DFT results

crystal & space group & method & result \\
\hline
orthorhombic potassium gold iodide K$_{3}$AuI$_{2}$ & Immm & r²SCAN+rVV10 & mean Bader charge on potassium atoms 0.82 e; mean Bader charge on gold atoms -0.82 e; mean Bader charge on iodine atoms -0.82 e \\
tetragonal AgBaGeLiS$_{4}$ & I$\bar{4}$ & r2SCAN & calculated E$_{g}$ (direct) 1.84 eV \\